DFT results

Mg4La3(101) surface (space group I4/mmm), d_slab = 10.3 Å; DFT-PBEsol; E_surf: 0.90 J/m^2
La3Ag4Sn2Ge2(110) surface (space group C2/m), d_slab = 6.5 Å; DFT-r2SCAN; E_surf: 1.05 J/m^2
AlSiP3(100) surface (space group Pnma), d_slab = 8.8 Å; WC (remark: doubtful: it includes the strain energy of another functional's geometry); E_surf: 0.88 J/m^2
AuInTe2(001) surface (space group I-42m), d_slab = 6.9 Å; optPBE-vdW (remark: doubtful: it includes the strain energy of another functional's geometry); E_surf: 0.16 J/m^2